Relaxed structures from a DFT study of Ti substituting for Ru at the coincidence interface of RuAl(110) with N-terminated TiN(111)

They can include metastable forms and reference structures, such as a clean host or a free molecule. Learned potentials proposed many of the starting structures, and made any amorphous part.

A periodic cell (Al78N84Ru77Ti64), relaxed in r2SCAN with the first 68 atoms held:
303
Lattice="-2.9827 8.4365 0 -17.8964 -4.2182 0 0.0428 -0.6317 20.9972" pbc="T T T"
Ti -6.276 -0.769 17.341
Ti -1.321 0.802 17.264
Ti -15.205 1.019 17.34
Ti -4.257 1.421 17.283
Ti -18.213 1.636 17.342
Ti -11.225 5.445 17.327
Ti -3.301 6.458 17.33
Ti -16.229 -4.036 17.393
Ti -11.24 -2.417 17.398
Ti -17.233 -1.185 17.447
Ti -9.238 -0.168 17.371
Ti -12.188 0.432 17.402
Ti -7.21 2.055 17.411
Ti -16.2 3.789 17.416
Ti -5.223 4.242 17.444
Ti -8.235 4.855 17.353
Ti -6.272 7.06 17.384
Ti -14.247 -1.791 17.511
Ti -10.185 2.658 17.452
Ti -13.209 3.204 17.458
Ti -2.273 3.633 17.485
N -17.883 -4.485 18.329
N -19.894 1.172 18.316
N -3.921 3.05 18.325
N -17.866 3.3 18.32
N -6.909 3.782 18.322
N -18.877 -1.853 18.401
N -2.942 0.342 18.428
N -14.887 2.618 18.404
N -9.933 4.431 18.433
N -4.916 5.973 18.383
N -15.898 -2.361 18.492
N -10.828 -0.698 18.526
N -16.986 0.495 18.493
N -5.899 0.877 18.505
N -8.864 1.602 18.53
N -11.845 2.06 18.506
N -12.892 4.904 18.521
N -12.853 -2.908 18.565
N -7.933 -1.406 18.616
N -13.88 -0.031 18.613
N -7.905 6.545 18.618
Ru -12.301 -0.96 19.931
Ru -15.267 -0.964 19.99
Ru -9.402 -0.799 20.03
Ru -6.415 -0.804 19.986
Al -1.974 1.276 20.005
Ru -18.279 -0.886 20.083
Ru -3.489 -0.833 20.1
Al -13.861 1.266 20.127
Ru -9.4 3.31 20.069
Ru -12.399 3.364 20.076
Al -10.833 5.459 20.068
Al -16.813 -3.007 20.161
Al -10.811 -3.02 20.215
Al -19.839 1.221 20.199
Al -16.813 1.253 20.227
Al -10.934 1.277 20.153
Al -7.927 1.266 20.227
Al -4.974 1.277 20.187
Ru -18.278 3.332 20.22
Ru -3.528 3.348 20.229
Ru -15.349 3.351 20.187
Ru -6.46 3.392 20.171
Al -7.901 5.463 20.235
Al -4.966 5.511 20.235
Ru -3.383 7.598 20.181
Al -13.825 -3.034 20.267
Ru -18.415 -2.37 1.165
Ru -15.419 -2.37 1.214
Ru -12.387 -2.344 1.225
Al -16.88 -0.265 1.241
Al -13.915 -0.269 1.243
Ru -15.368 1.823 1.177
Ru -12.415 1.819 1.153
Ru -9.447 1.82 1.206
Ru -18.377 1.851 1.204
Ru -6.459 1.851 1.216
Ru -3.46 1.881 1.18
Al -13.865 3.961 1.239
Al -10.921 3.952 1.201
Ru -12.384 6.104 1.18
Ru -9.462 6.083 1.153
Ru -6.479 6.082 1.245
Ru -3.483 6.07 1.212
Al -10.933 -0.256 1.264
Al -7.913 -0.252 1.277
Al -2.031 -0.252 1.257
Al -4.969 -0.243 1.271
Al -19.906 3.956 1.305
Al -16.878 3.961 1.302
Al -7.973 3.958 1.265
Al -4.992 3.972 1.346
Al -1.939 3.971 1.262
Al -16.926 -2.381 3.323
Al -13.919 -2.376 3.327
Al -10.896 -2.385 3.333
Ru -18.39 -0.272 3.348
Ru -15.416 -0.273 3.331
Ru -12.423 -0.269 3.333
Ru -9.429 -0.276 3.35
Al -19.879 1.847 3.339
Al -16.897 1.839 3.319
Al -13.902 1.837 3.321
Al -10.942 1.832 3.334
Al -7.938 1.832 3.339
Al -4.95 1.846 3.339
Al -1.997 1.844 3.325
Ru -15.404 3.945 3.315
Ru -12.405 3.937 3.301
Ru -9.436 3.942 3.308
Al -10.925 6.051 3.329
Al -7.966 6.057 3.325
Al -4.97 6.056 3.346
Ru -6.447 -0.268 3.351
Ru -3.481 -0.262 3.355
Ru -6.469 3.944 3.378
Ru -3.462 3.948 3.369
Ru -18.392 3.953 3.363
Ru -3.499 8.172 3.353
Ru -18.422 -2.39 5.446
Ru -15.421 -2.4 5.427
Ru -12.426 -2.39 5.407
Al -13.933 -0.285 5.446
Al -10.934 -0.283 5.439
Ru -15.423 1.822 5.428
Ru -9.417 1.817 5.419
Al -19.896 3.938 5.45
Al -13.959 3.936 5.357
Al -10.889 3.922 5.385
Ru -9.427 6.041 5.432
Ru -6.463 6.042 5.446
Al -16.919 -0.287 5.469
Al -7.918 -0.291 5.463
Al -4.967 -0.281 5.476
Al -2.014 -0.284 5.465
Ru -18.392 1.832 5.458
Ru -6.436 1.832 5.468
Ru -3.481 1.835 5.48
Ru -12.442 1.871 5.487
Al -16.869 3.936 5.464
Al -7.966 3.93 5.467
Al -4.954 3.94 5.473
Al -1.991 3.943 5.483
Ru -12.411 5.986 5.48
Ru -3.48 6.047 5.453
Al -10.827 1.712 7.446
Al -16.954 -2.42 7.484
Al -13.894 -2.406 7.466
Al -11.018 -2.287 7.457
Al -14.071 1.697 7.519
Al -19.877 1.826 7.547
Al -16.913 1.826 7.546
Al -7.913 1.811 7.509
Al -7.982 6.024 7.526
Al -4.968 6.031 7.538
Al -10.807 6.098 7.496
Ru -9.406 -0.358 7.564
Ru -18.433 -0.265 7.63
Ru -15.458 -0.334 7.596
Ru -12.45 -0.257 7.585
Ru -3.504 -0.32 7.623
Ru -0.532 -0.323 7.57
Al -4.96 1.834 7.591
Al -2.023 1.817 7.564
Ru -18.379 3.926 7.566
Ru -15.253 3.923 7.63
Ru -9.512 3.912 7.603
Ru -6.446 3.956 7.59
Ru -3.476 3.957 7.646
Ru -6.415 -0.282 7.654
Ti -12.499 3.915 7.757
Ru -12.355 1.9 9.444
Ru -12.455 5.75 9.433
Al -19.916 3.963 9.52
Ru -18.391 -2.443 9.629
Ru -15.465 -2.4 9.567
Ru -12.501 -2.449 9.591
Al -10.905 -0.378 9.562
Al -7.958 -0.385 9.575
Al -16.951 -0.337 9.585
Al -13.927 -0.286 9.603
Al -2.062 -0.269 9.593
Ru -9.355 1.72 9.611
Al -16.944 3.939 9.598
Al -7.923 3.873 9.555
Al -4.919 3.872 9.64
Al -5.007 -0.306 9.737
Ru -15.512 1.81 9.732
Ru -6.445 1.832 9.722
Ru -3.447 1.798 9.729
Al -1.981 3.881 9.696
Ru -18.487 1.906 9.81
Al -10.764 3.785 9.799
Ru -6.451 5.939 9.773
Ru -9.457 5.96 9.832
Ru -3.552 6.102 9.851
Al -14.02 3.873 10.007
N -0.009 -0.29 11.22
N -1.976 5.242 11.183
N -7.907 6.629 11.175
N -7.874 -1.313 11.267
N -2.946 0.296 11.284
N -16.734 0.506 11.278
N -3.995 3.142 11.291
N -17.84 3.342 11.296
N -6.97 3.625 11.259
N -5.012 5.928 11.271
N -18.851 -1.605 11.377
N -10.903 -0.739 11.421
N -5.899 0.789 11.379
N -11.925 2.225 11.413
N -14.868 2.832 11.425
N -9.931 4.372 11.38
N -12.893 4.895 11.368
N -12.838 -2.96 11.474
N -15.867 -2.293 11.466
N -13.836 -0.161 11.479
N -8.933 1.456 11.495
Ti -10.617 1.005 12.339
Ti -13.542 1.584 12.314
Ti -2.633 2.005 12.339
Ti -19.491 2.794 12.291
Ti -14.523 -3.401 12.379
Ti -17.538 -2.791 12.381
Ti -9.553 -1.832 12.363
Ti -7.596 0.378 12.437
Ti -16.508 2.175 12.369
Ti -5.65 2.566 12.351
Ti -8.62 3.17 12.395
Ti -3.645 4.784 12.394
Ti -6.596 5.388 12.44
Ti -4.6 7.632 12.409
Ti -12.532 -1.24 12.457
Ti -15.522 -0.641 12.468
Ti -4.613 -0.225 12.474
Ti -18.54 -0.021 12.452
Ti -9.57 6.007 12.483
Ti -11.593 3.812 12.557
Ti -14.534 4.425 12.612
N -1.307 0.858 13.639
N -18.191 1.671 13.627
N -2.292 3.667 13.645
N -5.272 4.24 13.639
N -3.283 6.464 13.607
N -16.218 -4.002 13.66
N -14.202 -1.799 13.736
N -17.194 -1.163 13.687
N -6.265 -0.773 13.706
N -9.242 -0.173 13.714
N -12.218 0.447 13.725
N -15.195 1.055 13.697
N -4.277 1.453 13.661
N -7.253 2.039 13.689
N -10.237 2.638 13.72
N -16.206 3.845 13.739
N -8.242 4.849 13.667
N -11.23 5.487 13.707
N -6.271 7.045 13.65
N -11.213 -2.362 13.752
N -13.209 3.23 13.755
Ti -17.864 -4.536 14.817
Ti -2.961 0.271 14.843
Ti -15.879 -2.299 14.928
Ti -18.87 -1.702 14.864
Ti -7.905 -1.311 14.915
Ti -10.861 -0.718 14.922
Ti -13.874 -0.123 14.937
Ti -16.869 0.502 14.899
Ti -5.938 0.893 14.9
Ti -19.86 1.13 14.855
Ti -8.912 1.512 14.928
Ti -11.902 2.108 14.94
Ti -14.853 2.699 14.939
Ti -3.936 3.12 14.857
Ti -17.852 3.306 14.859
Ti -6.921 3.72 14.877
Ti -9.885 4.336 14.922
Ti -4.971 5.934 14.868
Ti -7.925 6.539 14.904
Ti -12.9 -2.892 14.985
Ti -12.873 4.958 14.966
N -1.637 -0.847 16.047
N -14.536 -3.428 16.129
N -17.535 -2.845 16.06
N -4.612 -0.251 16.107
N -18.535 -0.054 16.099
N -7.59 0.379 16.148
N -2.627 1.985 16.053
N -16.543 2.168 16.107
N -5.599 2.588 16.085
N -19.527 2.799 16.051
N -8.578 3.189 16.122
N -11.555 3.769 16.143
N -3.615 4.783 16.058
N -6.587 5.402 16.085
N -9.562 6.009 16.115
N -9.566 -1.819 16.159
N -12.555 -1.243 16.191
N -15.546 -0.672 16.165
N -10.561 0.981 16.158
N -13.544 1.548 16.152
N -14.531 4.368 16.161

A slab (Al78N84Ru77Ti64), relaxed in r2SCAN with the first 68 atoms held:
303
Lattice="-2.9827 8.4365 0 -17.8964 -4.2182 0 0 0 32.23" pbc="T T F"
Ti -1.321 0.802 12.336
Ti -6.276 -0.769 12.412
Ti -9.238 -0.168 12.442
Ti -15.205 1.019 12.412
Ti -4.257 1.421 12.355
Ti -18.213 1.636 12.414
Ti -8.235 4.855 12.425
Ti -11.225 5.445 12.398
Ti -3.301 6.458 12.401
Ti -11.24 -2.417 12.469
Ti -17.233 -1.185 12.519
Ti -12.188 0.432 12.473
Ti -7.21 2.055 12.483
Ti -10.185 2.658 12.524
Ti -13.209 3.204 12.53
Ti -16.2 3.789 12.487
Ti -5.223 4.242 12.515
Ti -19.212 4.401 12.464
Ti -6.272 7.06 12.455
Ti -14.247 -1.791 12.582
Ti -2.273 3.633 12.556
N -3.921 3.05 13.396
N -17.866 3.3 13.392
N -6.909 3.782 13.394
N -1.998 5.39 13.387
N -2.969 8.17 13.4
N -2.942 0.342 13.499
N -0.981 2.365 13.473
N -14.887 2.618 13.476
N -9.933 4.431 13.505
N -4.916 5.973 13.455
N -12.853 -2.908 13.636
N -15.898 -2.361 13.563
N -10.828 -0.698 13.597
N -16.986 0.495 13.564
N -5.899 0.877 13.577
N -8.864 1.602 13.601
N -11.845 2.06 13.577
N -12.892 4.904 13.593
N -7.933 -1.406 13.687
N -13.88 -0.031 13.684
N -7.905 6.545 13.69
Ru -12.301 -0.96 15.003
Ru -15.267 -0.964 15.062
Ru -9.402 -0.799 15.101
Ru -6.415 -0.804 15.058
Al -1.974 1.276 15.077
Ru -9.4 3.31 15.141
Ru -12.399 3.364 15.148
Al -10.833 5.459 15.139
Al -16.813 -3.007 15.232
Ru -18.279 -0.886 15.155
Al -13.861 1.266 15.199
Al -10.934 1.277 15.225
Ru -6.46 3.392 15.242
Ru -6.472 7.604 15.171
Al -13.825 -3.034 15.338
Al -16.813 1.253 15.299
Al -7.927 1.266 15.298
Al -4.974 1.277 15.258
Ru -18.278 3.332 15.291
Ru -3.528 3.348 15.3
Ru -15.349 3.351 15.258
Al -13.794 5.417 15.286
Al -1.943 5.439 15.27
Al -7.901 5.463 15.307
Al -4.966 5.511 15.307
Ru -3.383 7.598 15.253
Ti -10.257 2.634 5.496
N -9.052 1.604 6.442
N -9.947 4.178 6.45
N -12.885 -2.909 6.542
N -15.859 -2.294 6.53
N -7.926 -1.302 6.517
N -13.861 -0.073 6.54
N -2.971 0.308 6.495
N -16.853 0.511 6.525
N -5.98 0.909 6.502
N -11.751 2.146 6.46
N -0.957 2.525 6.506
N -14.846 2.706 6.545
N -3.954 3.124 6.503
N -17.847 3.323 6.525
N -1.952 5.333 6.508
N -4.949 5.932 6.5
N -7.966 6.513 6.503
N -2.945 8.151 6.5
N -10.9 -0.681 6.597
N -6.961 3.711 6.564
N -12.878 4.902 6.59
Ti -4.603 7.642 7.244
Ti -14.555 -3.419 7.309
Ti -17.524 -2.805 7.269
Ti -9.576 -1.815 7.33
Ti -12.583 -1.227 7.336
Ti -15.541 -0.6 7.299
Ti -4.618 -0.202 7.255
Ti -18.523 0.004 7.276
Ti -7.571 0.382 7.309
Ti -13.573 1.594 7.336
Ti -2.611 2.012 7.255
Ti -16.538 2.204 7.293
Ti -5.572 2.609 7.294
Ti -19.517 2.815 7.261
Ti -14.583 4.414 7.341
Ti -3.605 4.827 7.274
Ti -6.581 5.441 7.287
Ti -9.579 6.032 7.307
Ti -8.457 3.23 7.538
Ti -10.6 0.864 7.606
Ti -11.679 3.875 7.557
N -6.3 -0.779 8.745
N -14.193 -1.789 8.829
N -17.18 -1.181 8.811
N -9.254 -0.168 8.801
N -12.223 0.432 8.823
N -1.301 0.829 8.775
N -15.177 1.022 8.811
N -4.305 1.43 8.77
N -18.169 1.626 8.805
N -7.294 2.026 8.788
N -13.193 3.219 8.821
N -2.278 3.644 8.781
N -16.177 3.84 8.818
N -5.28 4.244 8.786
N -19.176 4.444 8.797
N -8.29 4.847 8.786
N -11.235 5.446 8.798
N -3.278 6.449 8.781
N -6.29 7.047 8.769
N -11.238 -2.397 8.851
N -10.243 2.626 8.91
Ti -2.97 0.281 9.882
Ti -16.82 0.493 9.938
Ti -5.967 0.896 9.933
Ti -0.967 2.508 9.916
Ti -3.948 3.106 9.935
Ti -17.83 3.291 9.942
Ti -1.939 5.311 9.929
Ti -4.961 5.923 9.93
Ti -7.966 6.529 9.939
Ti -2.919 8.118 9.876
Ti -12.883 -2.909 10.002
Ti -15.857 -2.31 9.979
Ti -7.97 -1.319 9.965
Ti -10.888 -0.745 10.041
Ti -13.826 -0.13 9.99
Ti -14.853 2.709 9.974
Ti -6.896 3.72 9.995
Ti -9.908 4.311 10.009
Ti -12.92 4.945 10.016
Ti -8.92 1.515 10.054
Ti -11.882 2.099 10.059
N -17.519 -2.856 11.124
N -2.616 1.968 11.114
N -19.526 2.787 11.115
N -3.612 4.774 11.129
N -6.592 5.413 11.149
N -4.628 7.59 11.103
N -9.575 -1.844 11.232
N -15.536 -0.676 11.225
N -4.617 -0.253 11.152
N -18.52 -0.064 11.163
N -7.583 0.366 11.214
N -10.567 0.971 11.248
N -13.551 1.543 11.217
N -16.533 2.158 11.168
N -5.598 2.578 11.158
N -8.584 3.196 11.204
N -11.572 3.77 11.221
N -14.539 4.353 11.227
N -17.509 4.991 11.19
N -9.573 6.008 11.17
N -12.564 -1.26 11.259
Ru -15.321 1.2 17.249
Ru -12.37 1.201 17.226
Ru -0.471 1.227 17.235
Ru -3.415 1.259 17.25
Ru -9.418 5.467 17.226
Ru -15.368 -2.993 17.287
Al -16.834 -0.887 17.316
Al -13.865 -0.893 17.307
Al -10.89 -0.877 17.326
Al -7.872 -0.869 17.344
Al -4.922 -0.863 17.345
Ru -18.331 1.227 17.279
Ru -9.406 1.203 17.276
Ru -6.417 1.232 17.291
Al -13.821 3.341 17.312
Al -10.876 3.335 17.271
Al -7.934 3.34 17.342
Al -1.893 3.349 17.339
Ru -3.436 5.448 17.285
Ru -15.323 5.469 17.299
Ru -12.341 5.484 17.252
Ru -6.434 5.464 17.32
Al -4.967 7.563 17.332
Al -19.859 3.336 17.376
Al -16.822 3.338 17.385
Al -4.946 3.353 17.418
Al -16.871 -2.989 19.394
Al -13.862 -2.992 19.41
Ru -18.336 -0.88 19.425
Ru -15.352 -0.882 19.403
Ru -12.373 -0.879 19.411
Ru -9.39 -0.877 19.423
Ru -6.409 -0.87 19.424
Al -16.835 1.231 19.39
Al -13.851 1.231 19.389
Al -10.892 1.229 19.396
Al -7.911 1.233 19.415
Al -4.902 1.241 19.407
Al -1.936 1.236 19.396
Ru -18.344 3.343 19.439
Ru -15.336 3.341 19.414
Ru -12.359 3.338 19.384
Ru -9.407 3.339 19.4
Ru -3.416 3.343 19.442
Al -13.839 5.448 19.41
Al -10.878 5.453 19.398
Al -7.926 5.453 19.401
Al -4.915 5.45 19.425
Al -1.941 5.453 19.418
Ru -6.411 7.568 19.436
Ru -3.44 7.563 19.431
Ru -6.428 3.339 19.45
Ru -15.36 -2.99 21.52
Al -16.839 -0.881 21.522
Al -13.865 -0.884 21.517
Al -10.883 -0.879 21.52
Al -7.902 -0.871 21.526
Al -4.921 -0.869 21.533
Ru -18.329 1.232 21.518
Ru -15.345 1.23 21.515
Ru -12.374 1.227 21.522
Ru -9.401 1.231 21.526
Ru -6.41 1.236 21.529
Ru -3.421 1.234 21.532
Ru -0.447 1.237 21.527
Al -19.844 3.337 21.538
Al -16.835 3.341 21.515
Al -13.847 3.339 21.507
Al -10.889 3.34 21.512
Al -7.923 3.341 21.527
Al -4.909 3.346 21.541
Al -1.936 3.348 21.544
Ru -15.347 5.449 21.523
Ru -12.367 5.451 21.527
Ru -9.4 5.455 21.527
Ru -6.421 5.45 21.524
Al -4.914 7.558 21.546
Ru -3.429 5.451 21.565
Al -16.836 -2.985 23.632
Al -13.861 -2.99 23.618
Ru -18.33 -0.873 23.615
Ru -15.345 -0.881 23.616
Ru -12.372 -0.882 23.613
Ru -9.395 -0.874 23.618
Ru -6.419 -0.872 23.624
Al -19.807 1.23 23.626
Al -16.831 1.23 23.611
Al -13.861 1.23 23.632
Al -10.891 1.23 23.632
Al -7.908 1.236 23.626
Al -4.929 1.232 23.637
Al -1.933 1.234 23.646
Ru -18.327 3.333 23.608
Ru -15.342 3.342 23.608
Ru -12.373 3.341 23.612
Ru -9.406 3.339 23.618
Ru -6.422 3.348 23.615
Al -13.857 5.451 23.63
Al -10.885 5.451 23.642
Al -7.916 5.453 23.622
Al -4.941 5.454 23.631
Ru -6.416 7.558 23.62
Ru -3.429 3.355 23.689
Ru -3.423 7.548 23.688
Ru -15.324 -2.974 25.728
Al -16.833 -0.909 25.701
Al -13.855 -0.862 25.703
Al -10.885 -0.877 25.706
Al -7.912 -0.89 25.709
Al -4.929 -0.845 25.707
Ru -18.288 1.229 25.697
Ru -15.362 1.232 25.723
Ru -12.376 1.235 25.73
Ru -9.401 1.224 25.725
Ru -6.44 1.22 25.733
Ru -0.42 1.19 25.731
Ru -3.446 1.276 25.733
Al -13.866 3.341 25.7
Al -10.885 3.343 25.705
Al -7.924 3.323 25.698
Al -4.998 3.31 25.693
Al -1.855 3.29 25.695
Al -19.747 3.373 25.69
Al -16.825 3.36 25.691
Ru -12.375 5.448 25.733
Ru -15.352 5.457 25.718
Ru -9.387 5.453 25.733
Ru -6.456 5.453 25.704
Al -4.993 7.611 25.698

A slab (Al78N84Ru77Ti64), relaxed in r2SCAN with the first 68 atoms held:
303
Lattice="-2.9827 8.4365 0 -17.8964 -4.2182 0 0 0 32.23" pbc="T T F"
Ti -1.321 0.802 12.336
Ti -6.276 -0.769 12.412
Ti -9.238 -0.168 12.442
Ti -15.205 1.019 12.412
Ti -4.257 1.421 12.355
Ti -18.213 1.636 12.414
Ti -8.235 4.855 12.425
Ti -11.225 5.445 12.398
Ti -3.301 6.458 12.401
Ti -11.24 -2.417 12.469
Ti -17.233 -1.185 12.519
Ti -12.188 0.432 12.473
Ti -7.21 2.055 12.483
Ti -10.185 2.658 12.524
Ti -13.209 3.204 12.53
Ti -16.2 3.789 12.487
Ti -5.223 4.242 12.515
Ti -19.212 4.401 12.464
Ti -6.272 7.06 12.455
Ti -14.247 -1.791 12.582
Ti -2.273 3.633 12.556
N -3.921 3.05 13.396
N -17.866 3.3 13.392
N -6.909 3.782 13.394
N -1.998 5.39 13.387
N -2.969 8.17 13.4
N -2.942 0.342 13.499
N -0.981 2.365 13.473
N -14.887 2.618 13.476
N -9.933 4.431 13.505
N -4.916 5.973 13.455
N -12.853 -2.908 13.636
N -15.898 -2.361 13.563
N -10.828 -0.698 13.597
N -16.986 0.495 13.564
N -5.899 0.877 13.577
N -8.864 1.602 13.601
N -11.845 2.06 13.577
N -12.892 4.904 13.593
N -7.933 -1.406 13.687
N -13.88 -0.031 13.684
N -7.905 6.545 13.69
Ru -12.301 -0.96 15.003
Ru -15.267 -0.964 15.062
Ru -9.402 -0.799 15.101
Ru -6.415 -0.804 15.058
Al -1.974 1.276 15.077
Ru -9.4 3.31 15.141
Ru -12.399 3.364 15.148
Al -10.833 5.459 15.139
Al -16.813 -3.007 15.232
Ru -18.279 -0.886 15.155
Al -13.861 1.266 15.199
Al -10.934 1.277 15.225
Ru -6.46 3.392 15.242
Ru -6.472 7.604 15.171
Al -13.825 -3.034 15.338
Al -16.813 1.253 15.299
Al -7.927 1.266 15.298
Al -4.974 1.277 15.258
Ru -18.278 3.332 15.291
Ru -3.528 3.348 15.3
Ru -15.349 3.351 15.258
Al -13.794 5.417 15.286
Al -1.943 5.439 15.27
Al -7.901 5.463 15.307
Al -4.966 5.511 15.307
Ru -3.383 7.598 15.253
N -15.861 -2.291 6.54
N -7.932 -1.292 6.541
N -2.955 0.321 6.5
N -16.856 0.518 6.537
N -5.947 0.921 6.52
N -8.925 1.518 6.55
N -0.953 2.533 6.512
N -3.947 3.134 6.51
N -17.85 3.334 6.534
N -6.937 3.728 6.523
N -9.92 4.326 6.541
N -1.95 5.341 6.513
N -4.942 5.941 6.506
N -7.932 6.54 6.518
N -2.942 8.158 6.506
N -12.887 -2.898 6.559
N -10.907 -0.689 6.56
N -13.878 -0.088 6.559
N -11.898 2.117 6.563
N -14.871 2.724 6.558
N -12.897 4.931 6.558
Ti -2.616 2.022 7.247
Ti -4.606 7.643 7.237
Ti -14.541 -3.407 7.305
Ti -17.523 -2.799 7.264
Ti -9.58 -1.805 7.302
Ti -12.554 -1.201 7.317
Ti -15.534 -0.594 7.3
Ti -4.615 -0.192 7.252
Ti -18.521 0.012 7.269
Ti -7.595 0.407 7.294
Ti -10.569 1.007 7.322
Ti -13.548 1.609 7.317
Ti -16.531 2.217 7.289
Ti -5.603 2.622 7.268
Ti -19.515 2.822 7.255
Ti -8.588 3.219 7.293
Ti -11.57 3.817 7.309
Ti -14.549 4.422 7.316
Ti -3.613 4.832 7.263
Ti -6.599 5.428 7.265
Ti -9.584 6.028 7.278
N -17.191 -1.181 8.83
N -6.275 -0.77 8.815
N -9.255 -0.168 8.844
N -1.296 0.831 8.792
N -4.285 1.433 8.798
N -18.18 1.626 8.824
N -7.263 2.037 8.829
N -2.277 3.647 8.799
N -16.194 3.843 8.845
N -5.275 4.248 8.796
N -19.182 4.445 8.815
N -8.261 4.843 8.814
N -11.24 5.444 8.837
N -3.276 6.45 8.797
N -6.273 7.054 8.796
N -11.236 -2.387 8.858
N -14.208 -1.79 8.858
N -12.23 0.42 8.86
N -15.201 1.017 8.852
N -10.242 2.634 8.852
N -13.214 3.235 8.858
Ti -2.967 0.285 9.872
Ti -16.838 0.49 9.937
Ti -5.959 0.9 9.931
Ti -0.969 2.509 9.912
Ti -3.957 3.105 9.932
Ti -17.834 3.295 9.937
Ti -9.91 4.327 9.944
Ti -1.952 5.312 9.922
Ti -4.971 5.923 9.925
Ti -7.962 6.53 9.937
Ti -2.922 8.119 9.873
Ti -12.879 -2.907 9.996
Ti -15.857 -2.312 9.978
Ti -7.937 -1.312 9.962
Ti -10.868 -0.714 9.985
Ti -13.838 -0.125 9.98
Ti -8.911 1.513 9.996
Ti -11.892 2.108 9.993
Ti -14.867 2.703 9.969
Ti -6.925 3.719 9.95
Ti -12.897 4.931 9.97
N -17.523 -2.856 11.131
N -2.616 1.968 11.119
N -19.529 2.787 11.119
N -3.614 4.775 11.133
N -6.596 5.405 11.148
N -4.628 7.589 11.108
N -9.574 -1.838 11.206
N -12.56 -1.253 11.249
N -15.541 -0.675 11.231
N -4.614 -0.253 11.157
N -18.523 -0.066 11.171
N -7.584 0.371 11.21
N -10.566 0.978 11.226
N -13.549 1.544 11.211
N -16.536 2.158 11.172
N -5.601 2.583 11.156
N -8.591 3.196 11.189
N -11.568 3.767 11.205
N -14.531 4.357 11.218
N -17.51 4.993 11.195
N -9.571 6.003 11.164
Ru -12.369 1.206 17.229
Ru -0.472 1.229 17.233
Ru -3.415 1.259 17.247
Ru -9.419 5.464 17.227
Ru -15.365 -2.988 17.287
Al -16.833 -0.886 17.307
Al -13.86 -0.89 17.315
Al -10.895 -0.876 17.335
Al -7.87 -0.87 17.34
Al -4.928 -0.863 17.341
Ru -18.328 1.233 17.275
Ru -15.318 1.203 17.254
Ru -9.408 1.201 17.279
Ru -6.418 1.231 17.29
Al -13.823 3.342 17.319
Al -10.879 3.334 17.277
Al -7.939 3.338 17.342
Al -1.89 3.351 17.336
Ru -3.435 5.449 17.282
Ru -15.324 5.469 17.301
Ru -12.343 5.482 17.256
Ru -6.438 5.462 17.316
Al -4.969 7.564 17.322
Al -19.856 3.339 17.373
Al -16.816 3.342 17.388
Al -4.946 3.353 17.412
Al -16.871 -2.99 19.387
Al -13.852 -2.983 19.422
Ru -18.329 -0.874 19.422
Ru -15.367 -0.879 19.397
Ru -12.374 -0.875 19.424
Ru -9.378 -0.877 19.419
Ru -6.41 -0.873 19.43
Al -16.836 1.243 19.397
Al -13.849 1.23 19.405
Al -10.897 1.225 19.41
Al -7.907 1.234 19.413
Al -4.907 1.239 19.401
Al -1.935 1.239 19.386
Ru -18.34 3.349 19.433
Ru -15.333 3.346 19.42
Ru -12.362 3.339 19.389
Ru -9.407 3.338 19.402
Ru -6.428 3.338 19.441
Ru -3.414 3.343 19.433
Al -10.876 5.448 19.404
Al -4.924 5.449 19.41
Al -13.848 5.455 19.423
Al -7.928 5.451 19.404
Al -1.932 5.458 19.407
Ru -6.414 7.566 19.422
Ru -3.447 7.565 19.421
Ru -15.372 -2.986 21.512
Al -16.83 -0.87 21.548
Al -13.904 -0.877 21.493
Al -10.846 -0.88 21.499
Al -4.914 -0.875 21.529
Ru -18.339 1.234 21.526
Ru -15.358 1.24 21.515
Ru -9.385 1.232 21.519
Ru -6.405 1.227 21.532
Ru -3.423 1.238 21.522
Ru -0.451 1.243 21.523
Al -19.845 3.345 21.515
Al -13.852 3.341 21.524
Al -10.88 3.334 21.519
Al -7.91 3.34 21.522
Al -4.916 3.341 21.522
Al -16.845 3.35 21.519
Al -1.933 3.35 21.526
Ru -12.363 5.443 21.523
Ru -9.389 5.455 21.534
Ru -6.411 5.45 21.523
Ru -3.435 5.454 21.523
Al -4.925 7.565 21.527
Al -7.914 -0.879 21.554
Ru -12.374 1.193 21.579
Ru -15.353 5.49 21.584
Al -13.99 -3.063 23.615
Al -16.855 -2.975 23.623
Ru -18.351 -0.871 23.617
Ru -6.395 -0.877 23.624
Al -16.836 1.233 23.625
Al -7.897 1.226 23.629
Al -4.912 1.231 23.627
Al -1.938 1.239 23.627
Al -13.976 1.332 23.63
Al -10.763 1.31 23.623
Ru -18.373 3.304 23.617
Ru -12.348 3.286 23.636
Ru -6.401 3.339 23.615
Ru -3.431 3.342 23.621
Ru -15.379 3.401 23.634
Ru -9.361 3.38 23.625
Al -13.751 5.354 23.632
Al -1.956 5.439 23.625
Al -10.89 5.453 23.635
Al -7.879 5.466 23.635
Al -4.921 5.453 23.627
Ru -6.405 7.567 23.624
Ru -3.437 7.565 23.614
Ru -15.283 -0.87 23.668
Ru -9.461 -0.883 23.672
Ti -12.377 -0.88 23.946
Ru -12.38 -2.684 25.585
Ru -12.371 0.936 25.588
Ru -15.431 -2.997 25.745
Al -16.903 -0.855 25.711
Al -7.846 -0.893 25.716
Al -4.919 -0.896 25.716
Ru -6.385 1.233 25.723
Ru -3.425 1.234 25.727
Ru -0.464 1.235 25.723
Ru -18.342 1.281 25.71
Al -19.873 3.337 25.713
Al -13.865 3.343 25.687
Al -10.883 3.255 25.707
Al -7.858 3.348 25.718
Al -4.91 3.342 25.707
Al -16.851 3.432 25.7
Al -1.93 3.362 25.71
Ru -9.389 5.406 25.721
Ru -3.44 5.449 25.727
Ru -6.392 5.451 25.733
Al -4.923 7.561 25.708
Ru -9.319 1.247 25.754
Ru -15.419 1.293 25.759
Ru -12.314 5.398 25.764
Al -14.156 -0.864 26.036
Al -10.596 -0.884 26.036
